Simulation summary

compound	system	functional	remark	stable charge state at the a-InGaZn4O7 VBM [e]	thermodynamically stable charge state for EF at the a-InGaZn4O7 CBM [e]
In_Hf point defect close to the interface of amorphous HfO2 on amorphous InGaZn4O7	1.1 Å deep in the a-HfO2 layer measured from interface 2, bonded to 6 O	r²SCAN	one site in one model; shallow levels aren't counted	1	-1